First-principles data

Crystal; Space group; Functional; Remark; E_mix (ref. ScNi4Au and ScPt4Au, both F-43m) [meV atom⁻¹]
ScNi2Pt2Au; No. 44; PBEsol; doubtful: the cell and its end members may not have kept one structure; -64.81
ScNiPt3Au; R3m; r2SCAN+rVV10; doubtful: the cell and its end members may not have kept one structure; -64.34